At the r²SCAN level, SrGeN2 [I-42d] shows a net magnetic moment μ of 0.00 μ_B/atom.
At the r²SCAN level, CaCu2SnSe4 [I222] shows a net magnetic moment μ of 0.00 μ_B/atom.